Computed values

YLuNi₂Sb₂ (yttrium lutetium nickel antimonide) [P4̄m2, tetragonal] | LDA | alloy formation enthalpy from the F4̄3m parent compounds YNiSb and LuNiSb 2.644 meV/atom